otherwise H-covered Si(110), reaction GeH4(g) → GeH3* + H* (dissociative adsorption) at two bonded surface atoms (bare Si and bare Si), 1.25 nm² cell by rev-vdW-DF2//r2SCAN+rVV10 (remark: not checked against measurements) => E_ads of the unreacted molecule (negative = bound) -0.36 eV, E_rxn (product vs. separated reactants) -2.26 eV